{"compound": "FrIBrCl", "space_group": "R3m", "system": "iodine-site tellurium (Te_I), 1 in 8", "method": "MS-B86bl", "net spin moment of the cell [μB]": 0.999, "largest spin moment on one atom [μB]": 0.410}